Crystal	Symmetry	Case	Method	Remark	Result
Co2PtAl3	Cmmm, #65	-	PBEsol	without LO-TO splitting	highest Γ-point phonon frequency 386 cm⁻¹
ordered Mg0.25Zn0.75Se	P-4m2, #115	-	PBEsol	-	electron effective mass m* 0.11 m_e
ordered GaTe0.5S0.5	P-3m1, #164	P-3m1-type order, 17% pairs of dissimilar atoms	r²SCAN+D3(BJ)	-	total energy with respect to the P-3m1 configuration with 0% unlike-atom pairs -0.187 meV atom⁻¹
Co2Zn2SnGe	Amm2	-	PBEsol	-	average volume per atom 15.4 Å^3/atom